Simulation summary

1. surface-fluorinated monoclinic HfO₂(1̄11) (F coverage: 18.3 atoms/nm²), reaction Hf* + 4 F* + 2 CH3OH(g) → Hf vacancy + HfF2(OCH3)2(g) + 2 HF(g) at a top Hf atom (originally bonded to 6 F; already out on the surface, 6.3 Å from its lattice site), restructured surface, 1.31 nm² supercell: RPBE//r2SCAN+rVV10 (remark: r2SCAN+rVV10 missed its lab check on which materials etch; the surface has many rebuilt forms, and lower ones may exist; the surface is metastable, as it has a lower form) energy of the overall reaction per atom removed 1.82 eV
2. monoclinic hafnium dioxide (space group P2₁/c), yttrium–fluorine complex (Y_Hf–F_O), charge -1, spin 1/2, on the O site with 3 Hf at a mean 2.08 Å, about C1 symmetry, nucleus: Hf with 6 O at 2.07 to 2.27 Å and 1 F at 2.16 Å, with the most spin: DD-PBE0 on HSE06 geometries (remark: hardly checked against measurements for such a metal; the orbital term is left out, and may be large; the isotropic part lacks core polarization) A_iso(¹⁷⁷Hf) -8.12 MHz, ¹⁷⁷Hf anisotropic hyperfine parameter b (A∥ = a + 2b) 7.53 MHz
3. As dangling-bond centre with one As, one Ga and one In neighbour near the interface of Al₂O₃ and As-terminated In₀.₅Ga₀.₅As(001), 1.4 Å into the In0.5Ga0.5As from interface 2, the lower As-terminated (001) face of In0.5Ga0.5As against Al2O3, total charge 0, reaction: among the atoms of As• + H2S, a step that forms As-S: DFT (r2SCAN) (remark: one path at one site in one model; the start was held apart, and is no minimum; not checked against measurements) energy of the initial state with respect to the neutral dangling bond plus free H₂S -0.18 eV
4. amorphous In-Zn-O with In:Zn = 5:1, In atom (bonded to 5 O and 1 H; to 6 O without the defect; 2.27 Å from the defect) at interstitial H (charge -1; as H on metal; nearest metals In at 1.8 Å, In at 2.3 Å, In at 2.4 Å, In at 3.6 Å and In at 3.7 Å): DFT (r2SCAN) (remark: not checked against measurements; a learned potential made the glass; usually not the lowest form at this charge; includes a lasting rearrangement of the glass; without the cell's charged background, about 0.2 eV higher per unit of positive charge; with the core hole its sign may differ) initial-state In 1s core-level shift (CLS) from the mean In binding energy in the defect-free film -0.03 eV, In 1s binding energy shift without final-state effects, relative to the same atom in the absence of the defect 0.10 eV
5. reaction Ti(CH3CH(CH3)O)4* + H* → Ti(CH3CH(CH3)O)3* + CH3CH(CH3)OH* on Si-terminated C54-TiSi2(111) precovered with 13.2 H per nm², surface cell area 1.82 nm²: harmonic transition-state theory on optB88-vdW//rev-vdW-DF2 (remark: the same calculation in rev-vdW-DF2 missed its lab check on clean surfaces' barriers; the surface itself rearranges; the layer rearranges into a lower form than its reference; the layer has a lower arrangement that the search missed; the layer rearranges into a higher form than its reference, and a lower one may exist; the search may have missed a lower arrangement of the layer; may include a further rebuilding of the surface; the barrier may be too low, as DFT didn't follow the whole path; may be too fast, as any rise to the separated fragments isn't counted) log10(kf/s⁻¹) at 200 °C, per site at unit coverages -4.9, log10(kf/s⁻¹) at 300 °C, per site at unit coverages -1.7, log10(kf/s⁻¹) at 400 °C, per site at unit coverages 0.6
6. clean germanium-terminated silicon (001) surface, 2×1, neutral Al atom on Si's site, 2.36 nm² surface cell: r2SCAN+rVV10 average bond distance ⟨r⟩ to the surrounding host atoms for Al in the second atomic plane 2.49 Å, mean Al–host bond distance at a third-layer site between the dimer rows 2.45 Å, average length of the Al–host bonds in the third atomic layer, directly beneath a dimer row 2.67 Å, mean nearest-neighbour Al–host distance in the fourth atomic layer, between dimer rows 2.45 Å, average length of the Al–host bonds in the fourth atomic layer, directly beneath a dimer row 2.46 Å, mean Al-host bond distance (Al in the 6th atomic layer) 2.42 Å
7. perovskite cell of 8 BaZrO₃ units with co-substitution of 1 Zr by In and 1 O by F, most favorable arrangement found, cell and ions relaxed, space group Pm, pseudo-cubic axes with a ≤ b ≤ c, monodomain fixed-strain response at 0 K: r2SCAN+rVV10 with PBEsol's Born charges and ε∞ (remark: this method missed its lab check; the cell is polar, so this may be a frozen ferroelectric's response; its symmetry isn't settled) average static dielectric constant 40.4, static dielectric constant along a 38.6, static dielectric tensor component εbb 38.3, total (ionic + electronic) dielectric constant in the c direction 44.4
8. wz-GaN:Mg,Zr with 16.7% Mg and 16.7% Zr as percentages of all cation sites, (0001) epitaxial film, biaxial strain of 0%, alloy modelled by one Ga₃₂Mg₈Zr₈N₄₈ SQS, spatially uniform P reversal passing through hexagonal BN-like layers: DFT-LDA (remark: not checked against measurements) ferroelectric switching barrier 326.1 meV per formula unit, total energy change on polarization reversal with the dopant configuration frozen -1.8 meV per formula unit, spontaneous polarisation along c, taken as half the switched charge 120.6 μC/cm²
9. θ-Al2O3 (space group C2/m), Hf on Al's site next to a vacancy of Al, charge +1, spin 3/2, on the Al site with 4 O at a mean 1.77 Å and the Al site with 4 O at a mean 1.77 Å, about Cs symmetry, nucleus: Al with 6 O at 1.81 to 2.01 Å, 3.51 Å from the atom with the most spin: DD-PBE0 on HSE06 geometries (remark: the ground state is unsure; the isotropic part lacks core polarization) isotropic hyperfine parameter a for ²⁷Al -7.65 MHz, ²⁷Al dipolar hyperfine coupling b (A∥ = a_iso + 2b) 0.51 MHz
10. tetragonal ordered In₀.₅Al₀.₅P (space group P4̄m2), substitutional lanthanum on the aluminum site: hybrid DFT (HSE06) single stable charge state of the dopant 0.00 e
11. adsorbate-free Ag(111), reaction TiCl4 → TiCl3* + Cl* (dissociative adsorption), 1.15 nm² surface cell: rev-vdW-DF2//r2SCAN+rVV10 (remark: r2SCAN+rVV10 missed its lab check on barriers; a structure isn't fully relaxed) activation energy with respect to the adsorbed reactant 0.46 eV, transition-state energy relative to the separated reactants -0.02 eV, activation energy of the reverse reaction 0.10 eV, overall energy barrier (largest rise from any state to a later one) 0.46 eV
12. a free-standing (110) film of 6 cation layers cut from rutile (P42/mnm) SnO2, 2×1 cell, bare, doped with 2 Al for Sn and 1 O vacancy per 43 Å² cell, dopants in the middle layers: r2SCAN on r2SCAN+rVV10 geometries (remark: not checked against measurements) solution energy (taking up corundum and giving off rutile SnO2) 1.057 eV per Al, magnitude of the doping-induced change in the vacuum-level step 0.08 eV